First-principles data

Task: estimate the PBE0-D3(BJ) result for the gas-phase reaction Ti(NMe2)4(py) → Ti(NMe2)4 + pyridine (py: pyridine).
Answer: Ti-N bond distance to the departing ligand in the reactant complex 2.449 Å, Σ(Wiberg-Mayer bond orders) to the leaving ligand 0.19, compliance-based force constant of the bond that breaks 33 N/m, total Bader charge of the departing ligand in the reactant complex 0.02 e and non-ZPE-corrected dissociation energy to fragments in their unrelaxed geometries 75 kJ/mol

Task: estimate the PBE0-D3(BJ) result for the gas-phase reaction Ti(NH2)(NMe2)3 → Ti(NH2)(NMe2)2 + NMe2.
Answer: Ti-N bond distance to the departing ligand in the reactant complex 1.900 Å, Σ(Wiberg-Mayer bond orders) to the leaving ligand 0.98, compliance-based force constant of the bond that breaks 312 N/m, total Bader charge of the departing ligand in the reactant complex -0.52 e and non-ZPE-corrected dissociation energy to fragments in their unrelaxed geometries 348 kJ/mol

Task: estimate the PBE0-D3(BJ) result for the gas-phase reaction Ti(MeCp)(NH2)3 → Ti(MeCp)(NH2)2 + NH2.
Answer: Ti-N bond distance to the departing ligand in the reactant complex 1.906 Å, Σ(Wiberg-Mayer bond orders) to the leaving ligand 1.05, compliance-based force constant of the bond that breaks 301 N/m, total Bader charge of the departing ligand in the reactant complex -0.54 e and non-ZPE-corrected dissociation energy to fragments in their unrelaxed geometries 368 kJ/mol

Task: estimate the PBE0-D3(BJ) result for the gas-phase reaction TiCp(NMe2)3 → TiCp(NMe2)2 + NMe2.
Answer: Ti-N bond distance to the departing ligand in the reactant complex 1.922 Å, Σ(Wiberg-Mayer bond orders) to the leaving ligand 0.99, compliance-based force constant of the bond that breaks 280 N/m, total Bader charge of the departing ligand in the reactant complex -0.51 e and non-ZPE-corrected dissociation energy to fragments in their unrelaxed geometries 318 kJ/mol

Task: estimate the PBE0-D3(BJ) result for the gas-phase reaction Ti(OMe)4(NH2Me) → Ti(OMe)4 + MeNH2.
Answer: Ti-N bond distance to the departing ligand in the reactant complex 2.287 Å, Σ(Wiberg-Mayer bond orders) to the leaving ligand 0.28, compliance-based force constant of the bond that breaks 80 N/m, total Bader charge of the departing ligand in the reactant complex 0.09 e and non-ZPE-corrected dissociation energy to fragments in their unrelaxed geometries 101 kJ/mol